First-principles data

[r2SCAN] Co3Fe2Pd3 (P-4m2), neutral cobalt vacancy (V_Co) (next to 2 Co, 4 Fe and 6 Pd), 32-atom supercell, referenced to the pure elements: defect formation energy = 1.5 eV